Calculated properties

According to GGA-PBE, tetragonal YNbO₄ (space group P-4m2) has a lowest optical-branch frequency at the BZ center (negative for an imaginary mode) of -199.5 cm-1, an average ε_∞ of 6.603, a n_avg (long-wavelength limit, mean over directions) of 2.570 and a birefringence Δn (n_e − n_o) of -0.416.
According to PET-OMAD-S (machine-learned potential), orthorhombic Cu₃CTe (space group Pmmm) has a lowest optical-branch frequency at the BZ center (negative for an imaginary mode) of 56.99 cm-1.
At the GGA-PBE level, tetragonal ordered W₀.₅Mo₀.₅O₃ (space group P4/mmm) shows a lowest optical-branch frequency at the BZ center (negative for an imaginary mode) of -408.2 cm-1.
According to vdW-DF-cx, monoclinic TaMoTe₄ (space group Pm) has a lowest optical-branch frequency at the BZ center (negative for an imaginary mode) of 46.00 cm-1.
According to PET-OMAD-S (machine-learned potential), trigonal ordered HgSe₀.₂₅Te₀.₇₅ (space group P3m1) has a lowest optical-branch frequency at the BZ center (negative for an imaginary mode) of 13.44 cm-1.
According to r2SCAN+D3(BJ), cubic Al₄PN₃ (space group P-43m) has a lowest optical-branch frequency at the BZ center (negative for an imaginary mode) of 252.9 cm-1.
According to GGA-PBEsol, monoclinic SnWO₅ (space group Cm) has a lowest optical-branch frequency at the BZ center (negative for an imaginary mode) of 55.23 cm-1.
According to GGA-PBE, orthorhombic GaAlPSb (space group Pmm2) has a lowest optical-branch frequency at the BZ center (negative for an imaginary mode) of 75.87 cm-1.